Computed values

formula & space group & case & theory & remark & result \\
\hline
AlSrSi & P-6m2, no. 187 & gallium at the silicon position (Ga(Si)), substitution level 1/8 & SCAN & - & electronic DOS in a window of about ±0.4 eV centered on the Fermi energy 0.357 states/eV per atom \\
Ga3PAs2 & Imm2, no. 44 & (1 0 0) facet, thickness t = 3.9 Å & DFT (PBE) & doubtful: it includes the strain energy of another functional's geometry & γ_surf 0.51 J/m^2 \\